{"compound": "GaB4As5", "space_group": "Cm", "method": "PBEsol", "cell volume per atom [Å³/atom]": 15.1}
{"compound": "monoclinic In3Ga2P2Sb3", "space_group": "C2", "system": "+0.8% (010) biaxial strain", "method": "evGW@r²SCAN", "calculated E_gap [eV]": 0.84}
{"compound": "LaIrZn", "space_group": "P-6m2", "system": "+2.4% uniaxial strain along [1-100], other dimensions held", "method": "PBEsol", "softest optical mode frequency at q = 0 (negative if unstable) [1/cm]": 69.40}
{"compound": "rhombohedral BaPdZn2", "space_group": "R3m", "method": "PET-OMAD-S (machine-learned potential)", "VRH shear modulus G [GPa]": 18.02, "VRH-averaged elastic modulus E [GPa]": 48.03, "elastic stiffness constant C11 [GPa]": 98.08, "elastic stiffness constant C12 [GPa]": 52.69, "elastic stiffness constant C13 [GPa]": 18.89, "elastic stiffness constant C33 [GPa]": 70.70}
{"compound": "orthorhombic KCaClBr2", "space_group": "Cmcm", "method": "HSE06", "me* [m0]": 0.37}
{"compound": "monoclinic BaHCl2", "space_group": "P2/m", "method": "r²SCAN", "direction-averaged optical dielectric constant": 2.848, "n_avg (long-wavelength limit, mean over directions)": 1.688}
{"compound": "hexagonal Zr2N2Te", "space_group": "P6_3/mmc", "system": "under an applied pressure of 10 GPa", "method": "HSE06", "N(E) within ~0.2 eV of EF [states/eV per atom]": 0.038}
{"compound": "8H-SiC", "space_group": "P63mc", "system": "at 2 GPa", "observed": "SiC (cubic, F-43m) at ambient pressure: smallest direct gap = 6.0 eV (300 K)", "method": "HSE06", "calculated lowest direct band-gap energy E_dir [eV]": 3.854}